compound	space group	system	method	remark	surface energy [J/m2]
FePt3Ni3	R3m	(11-20) surface, 6.6 Å film	PET-OMat-S (machine-learned potential)	-	2.2
Zn2STe	R3m	(11-20) surface, 6.1 Å film	DFT (LDA)	doubtful: it includes the strain energy of another functional's geometry	0.4
HfRu2Ge (110) surface	Fm-3m	8.8 Å film	DFT (r2SCAN)	-	2.2
Pd5Au2Te (100) surface	I4/mmm	8.1 Å film	hybrid DFT (HSE06)	doubtful: it includes the strain energy of another functional's geometry	1.1
ordered NbW0.5Mo0.5 (110) surface	P4/mmm	4.5 Å film	r2SCAN+rVV10	-	3.2
BaPdZn2 (001) surface	Cmcm	11.3 Å film	SevenNet-0 (machine-learned potential)	-	0.6
SrSeO3	P21/m	(100) surface, 8.4 Å film	MACE-MPA-0 (machine-learned potential)	-	0.6
Au4InGa2	R-3m	(10-11) surface, 3.6 Å film	DFT (PBEsol)	-	0.7
Cu3Si (111) surface	Pm-3m	10.4 Å film	DFT (r2SCAN)	-	1.2
Nb4Mo3Cr (110) surface	P4/mmm	11.2 Å film	MACE-MPA-0 (machine-learned potential)	-	2.4
ScBiS2 (010) surface	C2/c	7.3 Å film	AM05	doubtful: it includes the strain energy of another functional's geometry	0.5
In2Te	C2/m	(100) surface, 12.5 Å film	DFT (PBEsol)	-	0.3